Computed values

[r2SCAN on HSE06 geometries] quartz (SiO2) [P3_221, no. 154], complex of a Ga-on-Si substitution and a C-on-Si substitution, charge 0, spin 1/2, about C1 symmetry, nucleus: C with 3 O at 1.23 to 1.31 Å, part of the defect, 2.56 Å from the atom with the most spin (remark: in a test radical the isotropic part was over 25% off the all-electron value): ¹³C isotropic hyperfine parameter a_iso = -0.08 MHz, axial component b of the carbon-13 hyperfine tensor (A∥ = a + 2b) = 0.94 MHz
[HSE06] beta-SiC, complex of a missing Si atom and a missing C atom, 3C polytype, charge -1, spin 1/2, about Cs symmetry, nucleus: C with 3 Si at 1.79 to 1.80 Å, 3.3 Å from the atom with the most spin, mean of 2 alike: ¹³C isotropic hyperfine parameter a_iso = 29.3 MHz, axial component b of the carbon-13 hyperfine tensor (A∥ = a + 2b) = 6.89 MHz, Voronoi spin population of the atom = 0.075 electrons, s contribution to the site's PAW-sphere spin magnetisation = 0.005 electrons, p-projected spin magnetization within the atom's PAW sphere = 0.039 electrons
[r2SCAN on HSE06 geometries] C [Fd-3m], N on C's site, charge 0, spin 1/2, about C3v symmetry, nucleus: C with 4 C at 1.53 to 1.55 Å, 2.35 Å from the atom with the most spin, mean of 3 alike (remark: in a test radical the isotropic part was over 25% off the all-electron value): ¹³C isotropic hyperfine parameter a_iso = 38.5 MHz, axial component b of the carbon-13 hyperfine tensor (A∥ = a + 2b) = 3.09 MHz
[r2SCAN on HSE06 geometries] HfZrO4 [Pc, no. 7], C-on-O substitution, polar orthorhombic phase, Hf and Zr in alternate (001) planes, charge -1, spin 1/2, on the O site with 2 Hf and 2 Zr at a mean 2.19 Å, about C1 symmetry, nucleus: C with 2 Hf at 2.14 to 2.23 Å and 2 Zr at 2.19 to 2.21 Å, part of the defect and with the most spin (remark: this charge is never the stable one; in a test radical the isotropic part was over 25% off the all-electron value): ¹³C isotropic hyperfine parameter a_iso = 78.0 MHz, axial component b of the carbon-13 hyperfine tensor (A∥ = a + 2b) = 59.5 MHz